First-principles data

r2SCAN+rVV10 gives the etch step (*Ge)(*GeH)2GeF + HF(g) + HF(g) → (*GeH)2GeF2 + *GeH + HF(g) (HF breaking the Ge-Ge back bond, with a second HF as the proton's relay) on (110) surface of germanium with every outermost atom terminated by a single hydrogen atom (1.36 nm² cell) (remark: its k-points omit Γ, so the gap may be too wide) a vacuum-aligned HOMO level of the starting slab of -5.18 eV, a lowest unoccupied level of the slab relative to the vacuum level before reaction of -3.05 eV, a highest occupied energy level of the slab relative to vacuum after the reaction step and removal of any gaseous product of -5.57 eV and an E_LUMO of the reacted slab (E_vac = 0, any gas product removed) of -3.43 eV.
PBEsol on HSE06 geometries predicts that gallium replacing aluminum complexed with germanium replacing aluminum (Ga_Al–Ge_Al) in corundum (Al2O3) (charge 0, spin 1/2, about C3 symmetry, nucleus: Al with 6 O at 1.84 to 1.99 Å, 3.47 Å from the atom with the most spin, mean of 3 alike) (remark: this charge is never the stable one; the isotropic part lacks core polarization) has an isotropic ²⁷Al HFCC of 5.43 MHz and a b(²⁷Al) = (A∥ − A_iso)/2 of 0.74 MHz.
LAK ΔSCF on r2SCAN geometries gives an O atom (neighbours Ga at 1.82 Å (which has 4 O), Zn at 1.95 Å (4 O), In at 2.10 Å (6 O); 3.83 Å from the defect) at an O vacancy holding one H (charge -1; as H on metal; the missing O was bonded to 1 In and 2 Ga; nearest metals Ga at 1.8 Å, In at 2.4 Å, Ga at 2.8 Å, In at 3.4 Å and Ga at 3.5 Å) in amorphous indium gallium zinc oxide with an atomic ratio of In:Ga:Zn = 3:2:1 (remark: not checked against measurements; a learned potential made the glass; it may ionize in a larger cell; metals trap two of the electrons, and in HSE06 such forms are almost never as stable as charge +1; without the cell's charged background, about 0.2 eV higher per unit of positive charge) an O 1s XPS binding energy shift vs. the mean over O atoms in the defect-free film of 0.08 eV.
RPBE on rescaled r2SCAN geometries gives a free-standing 2.94 nm thick (110) film of MoSi2 (space group I4/mmm) (13 atomic layers, with 5.6 F atoms/nm² adsorbed in an ordered layer on the top face) (remark: not checked against measurements) an adsorption energy per F atom relative to ½ F2 (negative = bound, no ZPE) of -3.44 eV.
r2SCAN on r2SCAN+rVV10 geometries gives a surface O atom (bonded to Si, and to V of the adsorbate; 0.4 Å below the adsorbate-free surface's top heavy atom) beside the adsorbed product of the step O-H* + VCl4 → O-VCl3* + HCl on α-cristobalite SiO2(101) surface with 4.9 single silanol groups per nm² (coverage 0.61 per nm²) (remark: the product may have lower forms) a ground-state partial charge on O from Bader analysis of -1.28 e and a q_Bader(O) with the core hole (hole charge included) of -0.80 e.
HSE06 on r2SCAN geometries gives an O atom (bonded to 2 In and 2 Ga; 3.58 Å from the defect) at an O vacancy (charge +2; the missing O was bonded to 2 In and 1 Ga; nearest metals In at 1.9 Å, In at 2.3 Å, Ga at 2.6 Å, Ga at 3.1 Å and In at 3.2 Å) in amorphous indium gallium oxide with an atomic In:Ga ratio of 1:1 (remark: such values missed their lab check; a learned potential made the glass) a ¹⁷O QCC (C_Q) of 2.75 MHz.
harmonic transition-state theory on r2SCAN+rVV10//rev-vdW-DF2 predicts that the reaction Cu(hfac)(cod)* + O* → Cu(cod)* + CF3C(O)2CHC(CF3)O* on Cu(111) (cod: 1,5-cyclooctadiene, hfac: hexafluoroacetylacetonate) (remark: the same calculation in rev-vdW-DF2 missed its lab check on barriers; the saddle is only one stage's, and another may be higher; a lower minimum lies just before the saddle; DFT didn't follow the whole path) has a log10 of the forward rate constant in s⁻¹ at 200 °C, per site at unit coverages of 13.0, a log10 of the forward rate constant in s⁻¹ at 300 °C, per site at unit coverages of 13.1 and a log10 of the forward rate constant in s⁻¹ at 400 °C, per site at unit coverages of 13.1.
harmonic transition-state theory on rev-vdW-DF2 predicts that the reaction N(CH3)2* → CH3NCH2* + H* on Si-terminated Mo5Si3(110) (remark: this method missed its lab check on barriers) has a log10 of the forward rate coefficient in s⁻¹ at 200 °C of -1.0, a log10 of the forward rate coefficient in s⁻¹ at 300 °C of 1.5, a log10 of the forward rate coefficient in s⁻¹ at 400 °C of 3.2 and a log10 of the reverse rate constant in s⁻¹ at 300 °C, per site at unit coverages of -1.3.